DFT results

| compound | functional | remark | result |
|---|---|---|---|
| IrPb/a-ZrO2 stack | r2SCAN | a learned potential made the glass; this method failed a lab check: effective work function on HfO₂ | effective gate work function φ_m,eff 4.110 eV |
| crystalline NbN on amorphous Al2O3 with 7 O/nm² between them | r2SCAN | a learned potential made the glass; this method failed its lab check | effective gate work function φ_m,eff 5.949 eV |
| crystalline Ti3AlN4 on amorphous ZrO2 with 7 O/nm² between them | r2SCAN | a learned potential made the glass; this method failed its lab check | effective gate work function φ_m,eff 4.930 eV |
| crystalline Nb3HfN4/a-HfO2 stack, interfacial oxygen 2 nm⁻² | r2SCAN | a learned potential made the glass; this method failed its lab check | effective gate work function φ_m,eff 4.284 eV |
| CuW/a-Al2O3 stack | r2SCAN | a learned potential made the glass; this method failed a lab check: effective work function on HfO₂ | effective gate work function φ_m,eff 4.012 eV |
| crystalline Rh3Hf/a-HfO2 stack, interfacial oxygen 7 nm⁻² | r2SCAN | a learned potential made the glass; this method failed its lab check | effective gate work function φ_m,eff 4.937 eV |
| crystalline Pt3W/a-ZrO2 stack, interfacial oxygen 2 nm⁻² | r2SCAN | a learned potential made the glass; this method failed its lab check | effective gate work function φ_m,eff 4.992 eV |
| Y3Co/a-SiO2 stack | r2SCAN | a learned potential made the glass | effective gate work function φ_m,eff 3.206 eV; work function of the separated electrode 2.864 eV |
| crystalline MoTaN2 on amorphous HfO2 with 7 O/nm² between them | r2SCAN | a learned potential made the glass; this method failed its lab check | effective gate work function φ_m,eff 5.191 eV |
| crystalline Ag/a-Al2O3 stack, interfacial oxygen 7 nm⁻² | r2SCAN | a learned potential made the glass; this method failed its lab check | effective gate work function φ_m,eff 6.401 eV |
| crystalline ZrAlC2 on amorphous HfSiO4 with 2 O/nm² between them | r2SCAN | a learned potential made the glass; this method failed its lab check | effective gate work function φ_m,eff 3.873 eV |
| crystalline HfWN2 on amorphous ZrO2 with 4.5 O/nm² between them | r2SCAN | a learned potential made the glass; this method failed its lab check | effective gate work function φ_m,eff 4.244 eV |
| Nb3Co/a-HfO2 stack | r2SCAN | a learned potential made the glass; this method failed a lab check: effective work function on HfO₂ | effective gate work function φ_m,eff 3.763 eV |
| AuZr/a-Al2O3 stack | r2SCAN | a learned potential made the glass; this method failed a lab check: effective work function on HfO₂ | effective gate work function φ_m,eff 3.828 eV |
| crystalline AlW/a-Al2O3 stack, interfacial oxygen 4.5 nm⁻² | r2SCAN | a learned potential made the glass; this method failed its lab check | effective gate work function φ_m,eff 4.110 eV |
| Bi on amorphous SiO2 | r2SCAN | a learned potential made the glass | effective gate work function φ_m,eff 4.065 eV; work function of the separated electrode 4.056 eV; unrelaxed interfacial separation energy per unit area 0.052 J/m^2 |
| crystalline Ta3Ru/a-HfSiO4 stack, interfacial oxygen 7 nm⁻² | r2SCAN | a learned potential made the glass; this method failed its lab check | effective gate work function φ_m,eff 4.659 eV |
| largely disordered Pb3Zr/a-Al2O3 stack, interfacial oxygen 4.5 nm⁻² | r2SCAN | a learned potential made the glass; this method failed its lab check | effective gate work function φ_m,eff 4.465 eV |
| Ga3Nb/a-SiO2 stack | r2SCAN | a learned potential made the glass | effective gate work function φ_m,eff 4.294 eV; work function of the separated electrode 4.380 eV; unrelaxed interfacial separation energy per unit area 0.060 J/m^2 |
| largely disordered HfPd on amorphous HfO2 | r2SCAN | a learned potential made the glass; this method failed its lab check | effective gate work function φ_m,eff 3.715 eV |
| crystalline HfNb/a-Al2O3 stack, interfacial oxygen 7 nm⁻² | r2SCAN | a learned potential made the glass; this method failed its lab check | effective gate work function φ_m,eff 3.567 eV |
| largely disordered Zr3Pt/a-ZrO2 stack, interfacial oxygen 2 nm⁻² | r2SCAN | a learned potential made the glass; this method failed its lab check | effective gate work function φ_m,eff 3.572 eV |
| crystalline CuRu on amorphous Al2O3 with 2 O/nm² between them | r2SCAN | a learned potential made the glass; this method failed its lab check | effective gate work function φ_m,eff 5.108 eV |
| crystalline W3Mo/a-Al2O3 stack | r2SCAN | a learned potential made the glass; this method failed its lab check | effective gate work function φ_m,eff 4.304 eV |
| crystalline Mo3Nb/a-HfO2 stack, interfacial oxygen 4.5 nm⁻² | r2SCAN | a learned potential made the glass; this method failed its lab check | effective gate work function φ_m,eff 4.171 eV |
| Cd3Al/a-ZrO2 stack | r2SCAN | a learned potential made the glass; this method failed a lab check: effective work function on HfO₂ | effective gate work function φ_m,eff 3.697 eV |
| crystalline Hf3ZrC4/a-HfSiO4 stack, interfacial oxygen 4.5 nm⁻² | r2SCAN | a learned potential made the glass; this method failed its lab check | effective gate work function φ_m,eff 3.778 eV |
| Tl3Fe on amorphous Al2O3 | r2SCAN | a learned potential made the glass; this method failed a lab check: effective work function on HfO₂ | effective gate work function φ_m,eff 3.828 eV |
| crystalline PtTa/a-ZrO2 stack, interfacial oxygen 4.5 nm⁻² | r2SCAN | a learned potential made the glass; this method failed its lab check | effective gate work function φ_m,eff 4.288 eV |
| crystalline Zr3NbN4 on amorphous HfO2 with 4.5 O/nm² between them | r2SCAN | a learned potential made the glass; this method failed its lab check | effective gate work function φ_m,eff 4.362 eV |
| Ir3Tc/a-SiO2 stack | r2SCAN | a learned potential made the glass | effective gate work function φ_m,eff 4.730 eV; work function of the separated electrode 4.946 eV; unrelaxed interfacial separation energy per unit area 0.736 J/m^2 |
| crystalline MoNbC2/a-HfO2 stack, interfacial oxygen 2 nm⁻² | r2SCAN | a learned potential made the glass; this method failed its lab check | effective gate work function φ_m,eff 5.145 eV |